Crystal & Symmetry & System & Functional & Remark & ¹¹⁵In hyperfine A-tensor eigenvalue with the smallest absolute value [MHz] & Principal ¹¹⁵In hyperfine coupling constant of intermediate magnitude [MHz] & Principal ¹¹⁵In hyperfine coupling constant of largest magnitude [MHz] \\
\hline
bixbyite In$_{2}$O$_{3}$ & Ia$\bar{3}$, No. 206 & H$_\text{i}$–O$_\text{i}$ center, charge 0, spin 1/2, about C1 symmetry, nucleus: In with 6 O at 2.13 to 2.26 Å, 2.5 Å from the atom with the most spin & HSE06 & this charge is never the stable one; the isotropic part lacks core polarization & -105 & -108 & -113 \\